rutile SnO2, interstitial C atom (C_i); r²SCAN; binding energy of an extra carbon atom to the host lattice -5.67 eV; volume change on inserting one C atom 14.8 Å³; change in total cell magnetisation on addition of one carbon atom 0.00 Bohr magnetons
Hf8C4N (space group #166), C interstitial (C_i); r²SCAN; binding energy of an extra carbon atom to the host lattice 2.70 eV; volume change on inserting one C atom 3.9 Å³; change in total cell magnetisation on addition of one carbon atom 0.00 Bohr magnetons
Pd6Al5 (space group #71), interstitial C atom (C_i); r²SCAN (remark: sensitive to the k-mesh, with the framework broken); binding energy of an extra carbon atom to the host lattice -2.79 eV
MoN2 (space group #187), interstitial C atom (C_i); r²SCAN (remark: with the framework broken); binding energy of an extra carbon atom to the host lattice -6.15 eV